Simulation summary

DFT (r2SCAN) gives migration of the Sb(N)–V(N) pair in TiTaN2 (I41/amd) (an ordered alloy) a Bader atomic charge of antimony in the transition-state configuration of -0.97 e, a transition-state antimony magnetic moment of 0 μ_B, a V_rel (saddle point) of 25.2 Å3, a minimum Sb-Ti distance at the transition state of 2.43 Å, a minimum Sb-Ta distance at the transition state of 2.49 Å and a minimum Sb-N distance at the transition state of 2.56 Å.

RPBE on r²SCAN geometries predicts that Co impurity in NbSi2 (P6222) (rich limits set by the pure elements or spontaneous vacancies, ignoring other compounds) (remark: the same calculation in r2SCAN missed its lab check; this route is in doubt) has an equilibrium activation energy Q for diffusion via Nb vacancies in the Nb-rich limit, measured from its lowest-energy site of 9.28 eV and an activation energy for Nb-vacancy-mediated diffusion at equilibrium under Si-rich conditions, referenced to the most stable site of 6.21 eV.

DFT (r2SCAN) predicts that a Zn atom (bonded to 4 O; 2.29 Å from the defect) at interstitial H (charge -1; as a hydroxyl; nearest metals Zn at 2.3 Å, Zn at 2.5 Å, Zn at 2.7 Å, In at 2.7 Å and In at 2.7 Å) in amorphous InZnO_x (In/Zn = 1/3) (remark: such values missed their lab check; a learned potential made the glass; it may ionize in a larger cell; metals trap two of the electrons, and in HSE06 such forms are almost never as stable as charge +1) has a ⁶⁷Zn quadrupolar coupling constant C_Q of -17.5 MHz and an asymmetry parameter of the nuclear quadrupole interaction of 0.08.

ωB97M-V/C-PCM//B3LYP-D4 gives OH⁻ attack on a TaO(OH)2-OTaO(OH)2 cluster representing Ta2O5 with Ta–O bond rupture in aqueous medium (no further explicit waters, etchant at 1 mol/L, hydrolysis) (remark: this method missed its lab check; in ωB97M-V/SMD it lies below a neighboring minimum, so is no barrier from that side; includes the metal's uptake of water; the metal may hold too few waters; with so few waters the separated reactants lie too high, so the etchant seems too reactive; forms with a further bridge, which can be much lower, were left out) a transition-state Gibbs energy with respect to the separated reactants (Ta–O scission, 25 °C) of -98.6 kJ mol⁻¹.

RPBE//rev-vdW-DF2 predicts that the reaction Ti(N(CH3)2)2Cl2* + SiH3* → Ti(N(CH3)2)2Cl* + SiH3Cl* on Si-terminated C49-TiSi2(021) (axes a < c < b) (remark: this method puts whole depositions too far uphill) has a reaction energy E_rxn, non-interacting separate adsorbates of 0.68 eV.

LC-ωPBE-D3(BJ)/SMD//B3LYP-D4 predicts that the aqueous cleavage of the Si-O bond of Si(OH)3-OSi(OH)3 (a cluster model of SiO2) by HF (1 further explicit water, etchant at 1 mol/L, associative path) (remark: this method missed its lab check) has an activation free energy at 25 °C (largest rise from the reactants or any earlier minimum) of 70.1 kJ mol⁻¹ and a log10(k_Eyring/s⁻¹) per bond at 25 °C with 1 mol/L etchant of 0.5.

LAK on r²SCAN geometries gives an O atom (bonded to 1 Ga and 3 Zn at 1.89 to 2.22 Å) in amorphous In-Ga-Zn oxide (In:Ga:Zn = 2:1:2) (defect-free, quenched sample 6) (remark: such values missed their lab check; a learned potential made the glass) a ¹⁷O quadrupolar coupling constant C_Q of -1.95 MHz.

DFT (r2SCAN) predicts that an H on metal at an O vacancy holding one H (charge +1) in amorphous mixed oxide of indium, gallium and zinc in the atomic proportions 3:1:2 (remark: such values missed their lab check, which had only other elements; a learned potential made the glass; some sites aren't minima in HSE06; some sites include a lasting rearrangement of the glass) has a site-averaged ²H quadrupolar coupling magnitude abs(C_Q) over 3 sites bonded to 1 In and 1 Ga of 0.060 MHz.

ωB97M-V/C-PCM//B3LYP-D4 gives Sc-O bond breaking by H2O2(aq), without O-O scission, in Sc2O3 modeled as a Sc(OH)F(H2O)-OSc(OH)2(H2O) cluster (3 further explicit waters, etchant at 1 mol/L, a path on which the metal first binds the new group) (remark: this method missed its lab check; the change with temperature is unreliable; the metal has fewer neighbors than in many solids, so may react far more easily than its film; the metal may hold too few waters; ωB97M-V's barriers on metals are below measured ones; forms with a further bridge, which can be much lower, were left out) a log10(k_Eyring/s⁻¹) per bond at 80 °C with 1 mol/L etchant of 5.8.

PBEsol on rescaled r²SCAN geometries gives a free-standing 0.85 nm thick (01-12) film of Pt2Al3 (P-3m1) (12 atomic layers) (remark: this method missed its lab check on elements' work functions) a work function of 4.69 eV.

DFT (LDA) predicts that the HfSSe/HfSe2 heterobilayer (HfSSe on top, ordered Se-Hf-S from the bottom) under interlayer sliding from AbC AbC to AbC BcA stacking (sites lettered from the bottom, anions in capitals, strained to a common lattice) (remark: not checked against measurements; rough, as the gap is nearly or fully closed) has a change in the electrostatic potential discontinuity, top-side minus bottom-side vacuum of -3.9 mV, a 2D ferroelectric polarization (half the magnitude of the out-of-plane dipole change per area on switching) of 0.017 pC/m, an E_b for sliding from AbC AbC stacking of 46.46 meV per unit cell, an interlayer sliding barrier per area (AbC AbC start) of 4.037 meV/Å², an interlayer sliding barrier out of the AbC BcA stacking of 1.27 meV per unit cell and an ideal interlayer shear strength for sliding from AbC AbC stacking of 706 MPa.

r²SCAN+rVV10 gives the reaction Ge-Se + HF → Ge-F + H-Se of one molecule with one Ge-Se bond in GeSe in the amorphous state (at one 2.55 Å bond picked for a low transition state, with the attacked Ge bonded to 2 Se, and the leaving Se to 2 Ge at an angle of 107° to the bond, in the product) (remark: a learned potential made the glass; the attacked bond doesn't fully break) a net atomic charge on the attacked Ge (Bader) of 0.99 e, a net atomic charge of the leaving Se from Bader analysis of -0.23 e, a Bader charge on the F atom of the molecule of -0.79 e and a net Bader charge on the transferring H of 0.01 e.

ωB97M-V//ωB97X-D3(BJ) predicts that the product complex of the gas-phase ligand exchange Ti(CH3)2Cp2 + Zn(C2H5)2 → Ti(C2H5)(CH3)Cp2 + Zn(C2H5)(CH3) (singlet) (remark: not checked against measurements) has an enthalpy relative to the separated reactants at 298 K of -33.4 kJ mol⁻¹.

hybrid DFT (HSE06) gives an O vacancy with added N near the interface of amorphous HfO2 on amorphous In2O3 (0.0 Å into the amorphous HfO2 from interface 1) (remark: one site in one model; a lower state of another sort isn't counted; a lower structure may be missing; the defect moves or rebonds away from this site; includes a wider rearrangement of the stack; its depth differs with its charge; not checked against measurements) a ΔE of the passivation reaction with N2 molecules as reference, E_F = midgap of a-In2O3 (ΔE < 0 exothermic) of 0.81 eV and a ΔE_pass for NH3 → passivated defect + 3/2 H2, E_F at midgap of a-In2O3 (negative = exothermic) of 1.92 eV.

RPBE on r²SCAN geometries predicts that Bi(Mo) in Mo3Al (Pm-3n) (rich limits set by the pure elements or spontaneous vacancies, ignoring other compounds) (remark: not checked against measurements) has a heat of solution of bulk bismuth at the Mo-rich limit of 3.99 eV and a heat of solution of bulk bismuth at the Al-rich limit of 3.69 eV.

optB88-vdW//rev-vdW-DF2 predicts that the reaction Al(C2H5)(acac)* → Al(acac)* + C2H5* on Al-terminated NiAl(100) (acac: acetylacetonate) (remark: the same calculation in rev-vdW-DF2 missed its lab check; the barrier may be far too high, as the top wasn't joined to the reactant; no saddle, as the path falls straight to the products) has an energy of the highest point on the proposed path relative to the adsorbed reactant of 1.15 eV.

DFT (r2SCAN) gives an O vacancy with added F near the interface of monoclinic HfO2(001) on amorphous SiO2 (0.6 Å into the amorphous SiO2 from interface 1) (remark: one site in one model; includes a wider rearrangement of the stack; its depth differs with its charge; not checked against measurements) a binding energy (positive if bound) relative to interstitial F 4.7 Å into the amorphous SiO2 (Fermi level at the CBM of monoclinic HfO2) of 0.67 eV.

HSE06 on r²SCAN geometries gives an In atom (bonded to 6 O; 3.88 Å from the defect) at an O vacancy holding two H (charge 0; as two H on metals; the missing O was bonded to 2 In and 2 Zn; nearest metals In at 2.0 Å, Zn at 2.0 Å, Zn at 2.2 Å, In at 2.7 Å and Ga at 3.3 Å) in InGaZnO4 quenched into the amorphous state at 3 K ps⁻¹ (remark: such values missed their lab check, which had only other elements; a learned potential made the glass; the sign means little, as η is near 1) an indium-115 quadrupolar coupling C_Q of 130 MHz.

hybrid DFT (HSE06) gives Ir(C) in diamond (C) (charge 0, spin 1/2, about C3v symmetry) a total spin population on the C atoms of 0.70 electrons and a total spin population on the Ir atoms of 0.30 electrons.

LAK ΔSCF on r²SCAN geometries predicts that an O atom (neighbours Ga at 1.87 Å (which has 4 O), Zn at 2.13 Å (5 O), Ga at 2.19 Å (5 O), In at 2.26 Å (6 O); 2.6 Å from the defect) at an O vacancy (charge +2; the missing O was bonded to 1 In and 2 Ga; nearest metals In at 2.2 Å, Ga at 2.4 Å, Ga at 2.8 Å, Ga at 2.9 Å and Zn at 3.0 Å) in amorphous mixed oxide of indium, gallium and zinc in the atomic proportions 1:3:2 (remark: not checked against measurements; a learned potential made the glass; without the cell's charged background, about 0.2 eV higher per unit of positive charge) has an O 1s core-level shift (CLS) from the mean O binding energy in the pristine film of 0.18 eV.

r²SCAN+rVV10 gives one Ir adatom on strained Ag(111) (ε_xx = ε_yy = +1.5%) (remark: functionals disagree on its spin) a nearest-neighbour distance to Ag at the preferred adsorption site of 2.62 Å, a h_ad at the global-minimum site (zero at the clean surface's outermost atom) of 1.89 Å, a Bader charge q in the most favorable site of -0.25 e, a magnitude of the Hirshfeld atomic spin population N↑ − N↓ of the adatom at the minimum-energy site of 1.68 μ_B and a ΔE_hcp-fcc of 0.009 eV.

LC-ωPBE-D3(BJ)/SMD//B3LYP-D4 predicts that the reaction of Si(NH2)3(NHSi(OH)3) with H2O in water to form Si(NH2)4 and Si(OH)4 (undissociated molecules at 1 mol/L in pure water, no explicit solvent) (remark: checked against only a few measurements) has a change in Gibbs energy on reaction at 25 °C of -26.3 kJ mol⁻¹.

hybrid DFT (HSE06) predicts that defect complex of N_O and F near the interface of amorphous SiO2 on amorphous InGaZnO4 (1.3 Å into the amorphous InGaZnO4 from interface 1) (remark: one site in one model; includes a wider rearrangement of the stack; a lower state of another sort isn't counted; an unsure charge correction; its depth differs with its charge; not checked against measurements) has a fluorine binding energy with respect to interstitial F 5.1 Å into amorphous InGaZnO4 (positive = bound), Fermi level in the middle of the amorphous InGaZnO4 band gap of 2.17 eV.

r²SCAN-D4//ωB97X-D3(BJ) predicts that the gas-phase reaction MoH2Cp2 + HOSiH2OSiH2OH → MoH(OSiH2OSiH2OH)Cp2 + H2 (path: direct proton transfer from the second OH; second reactant: a molecular model of a pair of neighbouring silanols; surface modeled: silica) (remark: not checked against measurements) has an enthalpy barrier at 298 K with respect to the free reactants on the singlet potential energy surface of 140.0 kJ mol⁻¹.